First-principles data

compound & symmetry & case & method & remark & result & experiment \\
\hline
BiSb3Se3Te3 & Cm & - & PET-OMat-S (machine-learned potential) & without LO-TO splitting & maximum zone-center phonon frequency (no LO-TO splitting) 183 cm⁻¹ & - \\
Zr$_2$CN & No. 166 & substitutional Hf on the Zr site, 1/14 substitution & DFT-PBEsol & - & electronic density of states near the Fermi level (within about 0.4 eV) 0.254 states/eV per atom & - \\
Ga$_2$Al$_2$N$_2$AsP & No. 3 & substitutional C on the P site, 1/4 substitution & DFT-r2SCAN & - & energy of substitution 1.54 eV & - \\
(11-20) wurtzite aluminium antimonide surface & - & film 8.7 angstroms in thickness & DFT-PBEsol & - & theoretical minimum direct band gap 1.354 eV & bulk AlSb (zincblende, F-43m): smallest direct gap 2.3 eV (0 K, at zone centre) \\
(10-10) hexagonal gallium(III) phosphide surface & - & film 13.3 angstroms in thickness & HSE06@PBE & - & electron affinity (EA) 3.61 eV & GaP (zincblende, F-43m): electron affinity 3.8 eV (298 K) \\
(110) B2 YIr surface & - & film 4.8 angstroms in thickness & SevenNet-0 (machine-learned potential) & - & surface energy 1.08 J m⁻² & - \\
Cs$_2$PdHgI$_5$Cl & No. 42 & - & DFT-PBE & doubtful & harmonic mean of the directional hole effective masses 1.307 mₑ & - \\
β-Ag2Te & P21/c & (001) surface, 7.7 Å film & RPBE & doubtful: it includes the strain energy of another functional's geometry & surface energy 0.12 J m⁻² & - \\
(11-20) InGa$_4$As$_4$Sb surface & No. 160 & film 6.2 angstroms in thickness & DFT-r2SCAN & doubtful: it includes the strain energy of another functional's geometry & surface energy 0.63 J m⁻² & - \\
PtAu & No. 123 & - & DFT-PBEsol & - & θ$_D$ from the mean sound velocity 193.6 K & - \\
hexagonal pentatantalum trisilicide & - & neutral N at an interstitial site, 32-site supercell & DFT-PBE & - & electronic density of states near the Fermi level (within about 0.4 eV) 0.480 states/eV per atom & - \\
MgCd$_2$ZnS$_4$ & No. 156 & neutral vacancy on the S sublattice (next to 1 Cd and 3 Zn), 32-atom supercell, elemental reference states & DFT-PBE & doubtful: it includes the strain energy of another functional's geometry & defect formation energy 3.54 eV & - \\
Ga$_6$TeSe$_2$S$_3$ & - & sheet & DFT-HSE06 & doubtful & VBM depth below vacuum 6.18 eV & - \\
(10-10) InSc$_2$N$_3$ surface & No. 164 & film 8.4 angstroms in thickness & DFT (LDA) & doubtful: it includes the strain energy of another functional's geometry & surface energy 2.98 J m⁻² & - \\
TiGeO$_4$ & No. 65 & - & DFT-PBEsol & - & atomic volume 9.9 Å^3/atom & - \\
TiVO4 & Cm & - & DFT-r2SCAN & - & electronic density of states near the Fermi level (within about 0.4 eV) 0.180 states/eV per atom; spin polarization near the Fermi level 99.94 %; largest single-site spin moment (m$_{max}$) 0.968 μ_B & - \\
Ta2AsP & Pc & - & optB88-vdW & - & formation energy referenced to the I41md phases of TaAs and TaP 19.35 meV per atom & - \\
(100) hafnium zirconate surface & No. 65 & film 6.8 angstroms in thickness & DFT-r2SCAN & - & theoretical bandgap energy 4.57 eV & - \\
TaSiAs & P4/nmm & - & PET-OMAD-S (machine-learned potential) & - & E$_f$ -0.59 eV atom⁻¹ & - \\
(110) SnSi$_3$ surface & No. 12 & d$_{slab}$ = 7.7 Å, hydrogen termination & DFT-PBEsol & - & VBM depth below vacuum 4.97 eV & - \\
Ti$_2$AgCu & No. 99 & - & EAM (force field) & doubtful: it relaxed to a cell whose proportions differ from the given one's by over 8%; without LO-TO splitting & maximum zone-center phonon frequency (no LO-TO splitting) 264 cm⁻¹ & - \\
TaMoS$_2$Te$_2$ & No. 187 & substitutional I on the Te site, 1/8 substitution & DFT-PBE & doubtful: it includes the strain energy of another functional's geometry & energy of substitution -0.31 eV & - \\
CaZn$_5$ & No. 191 & - & DFT-PBE & doubtful & electronic density of states near the Fermi level (within about 0.4 eV) 0.352 states/eV per atom & - \\
LaY$_5$Al$_2$O$_{12}$ & No. 8 & - & DFT-PBE & - & theoretical bandgap energy 4.45 eV & - \\